| compound | case | theory | remark | result |
|---|---|---|---|---|
| cyclo[C(CHC)CH(O)CHCHCHCH]* + O* → cyclo[C(CHC)CH(O)CHCCHCH]* + OH* on Ru(10-11) | - | harmonic transition-state theory on RPBE//rev-vdW-DF2 | - | log10 of the forward rate constant in s⁻¹ at 200 °C, per site at unit coverages -2.1; log10 of the forward rate constant in s⁻¹ at 300 °C, per site at unit coverages 0.6; log10 of the forward rate constant in s⁻¹ at 400 °C, per site at unit coverages 2.4; log10(k_rev/s⁻¹) at 300 °C, per site at unit coverages 4.8 |
| reaction CH3O* → CH3* + O* on Ru/Si-terminated CsCl-type RuSi(110) | - | harmonic transition-state theory on optB88-vdW//rev-vdW-DF2 | the same calculation in rev-vdW-DF2 missed its lab check on barriers; the program warned about an electronic state | 200 °C forward rate constant, log10(k/s⁻¹) -3.0; 300 °C forward rate constant, log10(k/s⁻¹) -0.2; 400 °C forward rate constant, log10(k/s⁻¹) 1.9; log10(k_rev/s⁻¹) at 300 °C, per site at unit coverages -1.4 |
| the reaction Rh(acac)* → Rh(CH3C(O)CHC(CH2)O)* + H* on Rh(111) | acac: acetylacetonate | harmonic transition-state theory on rev-vdW-DF2 | this method missed its lab check on barriers | 200 °C forward rate constant, log10(k/s⁻¹) 9.9; 300 °C forward rate constant, log10(k/s⁻¹) 10.3; 400 °C forward rate constant, log10(k/s⁻¹) 10.6; log10(k_rev/s⁻¹) at 300 °C, per site at unit coverages 5.5 |
| the reaction cyclo[C(CH2)CCHCHCH]* → cyclo[C(CH)CCHCHCH]* + H* on Al/Sc-terminated Al3Sc(111) | - | harmonic transition-state theory on RPBE//rev-vdW-DF2 | - | 200 °C forward rate constant, log10(k/s⁻¹) 3.8; 300 °C forward rate constant, log10(k/s⁻¹) 5.5; 400 °C forward rate constant, log10(k/s⁻¹) 6.7; log10(k_rev/s⁻¹) at 300 °C, per site at unit coverages 4.8 |